First-principles data

With DFT (r2SCAN), we obtain for cubic magnesium tin oxide (Mg6SnO8) (space group Fm-3m) (-0.75% biaxial strain in the (001) plane) a calculated VBM–CBM gap of 4.68 eV.
Calculations on Ga2AlP3 (space group Cm) (Cm order with 39% unlike pairs) with PBE0@PBE yield a calculated VBM–CBM gap of 2.94 eV.